Simulation summary

[HSE06] wurtzite AlN (P63mc), Li on Al's site, charge +1, spin 3/2, about C3v symmetry: combined contribution of all aluminum atoms to the net spin magnetisation = 0.00 electrons, combined contribution of all lithium atoms to the net spin magnetisation = 0.13 electrons, combined contribution of all nitrogen atoms to the net spin magnetisation = 2.87 electrons
[r2SCAN ΔSCF on r2SCAN+rVV10 geometries] hydroxyl-terminated monoclinic HfO2 (-111) (terminal OH: 2.3 nm⁻², bridging OH: 2.3 nm⁻², H2O: 2.3 nm⁻²), N atom (in C4H13N2Si; bonded to 2 C and Si, and to Hf of the surface) of the adsorbed product of the step O-H* + SiH(NMe2)3 → O-SiH(NMe2)2* + HNMe2, at a coverage of 0.76/nm² (remark: its lab check passed, but had no case like this; the product may have lower forms): binding energy Eb of the nitrogen 1s level with respect to the vacuum level of the surface without adsorbates (calibrated to one measured line) = 403.66 eV
[transition-state theory with Eckart tunneling on PW6B95-D3(BJ)//ωB97X-D3(BJ)] protolytic elimination of HCl from ZrCl4 + CH3CH2OH to form Zr(CH3CH2O)Cl3 in the gas phase (remark: the same calculation in ωB97M-V missed its lab check on rates): log10 of the high-pressure-limit rate constant (cm³ molecule⁻¹ s⁻¹) at 100 °C = -14.5, log10 of the high-pressure-limit rate constant (cm³ molecule⁻¹ s⁻¹) at 200 °C = -14.5, log10 of the high-pressure-limit rate constant (cm³ molecule⁻¹ s⁻¹) at 300 °C = -14.4, log10 of the high-pressure-limit rate constant (cm³ molecule⁻¹ s⁻¹) at 400 °C = -14.3
[r2SCAN molecular dynamics] Mo(110), with half a layer of O in threefold hollows (2×1), one impact of a neutral 50 eV Ar atom, incident along the normal, aimed at a point 0.1 Å from the highest atom, which is O, on a line that passes 0.10 Å from O 1.1 Å above the top and 1.65 Å from Mo at the top, slab at 0 K (remark: not checked against measurements; one trajectory, not a mean): kinetic energy Ek of Ar after scattering from the surface = 1.64 eV, final-to-initial energy ratio of scattered Ar = 3.3 %, final polar angle of the scattered Ar atom relative to the surface normal = 12 degrees, scattering angle of reflected Ar relative to the incident direction = 168 degrees
[RPBE//r2SCAN+rVV10] NiCl2(10-14) with one added NiCl2 unit, reaction Ni* + 2 Cl* + H2(g) → NiHCl(g) + HCl(g) at the added Ni atom (originally bonded to 4 Cl), cell area 1.44 nm² (remark: r2SCAN+rVV10 missed its lab check on which materials etch; its electronic state is in doubt): overall reaction energy, normalised to the number of atoms removed = 1.72 eV
[HSE06 on r2SCAN geometries] In-Zn-O in the amorphous phase (In:Zn at. ratio 1:2), O atom (bonded to 2 In and 2 Zn; to 2 In and 3 Zn without the defect; 2.99 Å from the defect) at interstitial H (charge -1; as a hydroxyl; nearest metals Zn at 2.4 Å, Zn at 2.5 Å, In at 2.9 Å, Zn at 3.0 Å and In at 3.1 Å) (remark: such values missed their lab check; a learned potential made the glass; it may ionize in a larger cell; metals trap two of the electrons, and in HSE06 such forms are almost never as stable as charge +1; includes a lasting rearrangement of the glass): electric quadrupole coupling constant C_Q of the O-17 nucleus = 3.30 MHz
[r2SCAN] NiSi (Pnma), free-standing 1.17 nm thick (010) film, 7 atomic layers, with 3.5 Cl atoms/nm² adsorbed in an ordered layer on the top face, 300 K, current along [001] (remark: not checked against measurements): width-normalized ballistic conductance = 5.98 G₀/nm, area-normalized ballistic conductance = 0.397 ×10¹⁵ S/m², ballistic G/A as a fraction of the bulk value = 0.789, conductivity relative to bulk at the same constant relaxation time = 0.467, ballistic conductance relative to the clean film along the same crystal direction = 0.889
[HISS] interstitial H near the interface of orthorhombic Hf0.5Zr0.5O2(100) on amorphous Al2O3, 1.4 Å into the orthorhombic Hf0.5Zr0.5O2 from interface 1, bonded to 1 O + 1 Zr at charge +1, bonded to 2 Hf + 1 Zr at charge -2 (remark: one site in one model; the same calculation in HSE06 missed its lab check): trap energy above the o-Hf0.5Zr0.5O2 valence band maximum, +1/-1 transition = 4.68 eV